1. RbCuZnS2 (space group I-4m2, tetragonal): r²SCAN+rVV10 bulk modulus 45 GPa
2. Sc2GaTe(012) surface (space group P21/m, monoclinic): r2SCAN work function 3.93 eV
3. SrSn2S3 (space group Imm2, orthorhombic): r²SCAN+rVV10 volume 25.8 Å³/atom
4. ZrRh2Bi (space group I4/mmm), (101) surface: PBEsol work function 3.68 eV
5. ZnAl4As2Se4 (space group C222, orthorhombic): G0W0 with spin-orbit coupling calculated band gap 3.04 eV
6. Li7BiS2(101) surface (space group P41212, tetragonal): r²SCAN+rVV10 surface energy 0.60 J/m2
7. CsRh4GeSiAs (space group P4/nmm): r2SCAN net moment 0.00 μB/atom
8. BeGeAs2 (space group I-42d, tetragonal): r2SCAN shear modulus 58 GPa, Young's modulus 140 GPa